Simulation summary

AlCo4Ge3 (R3)
functional: DFT-r2SCAN
cell volume per atom: 12.1 Å³ per atom

Ag8Mg3Ga4WF28 (P1)
functional: HSEsol
cell volume per atom: 12.9 Å³ per atom

Pd4B (C2/c)
functional: DFT-r2SCAN
cell volume per atom: 13.6 Å³ per atom

Ti2PdO6 (P4_2/mnm)
functional: r²SCAN+U
cell volume per atom: 10.6 Å³ per atom

WHfO4 (P-1)
functional: DFT-r2SCAN
cell volume per atom: 11.6 Å³ per atom

SnLaTe (P4/nmm)
functional: DFT-r2SCAN
cell volume per atom: 32.0 Å³ per atom

Fe3O8 (R-3m)
functional: r²SCAN+U
cell volume per atom: 10.8 Å³ per atom

Ti12Pb7BaO32 (Cm)
functional: HSE06+D3
cell volume per atom: 13.5 Å³ per atom